Computed values

| Formula | Symmetry | Theory | Particle elongation (Gibbs–Wulff construction) | Equilibrium crystal shape (ECS) flatness | Fraction of the Wulff shape covered by the predominant {hkl} family [%] | Wulff-averaged surface energy [J/m^2] | Nanoparticle formation energy (size 5 nm) [eV/atom] | Sphericity of the Wulff shape |
|---|---|---|---|---|---|---|---|---|
| CuZn<sub>2</sub>GaTe<sub>4</sub> | I-42m, no. 121 | r²SCAN+rVV10 | 1.03 | 1 | 60 | 0.49 | -0.313 | 0.91 |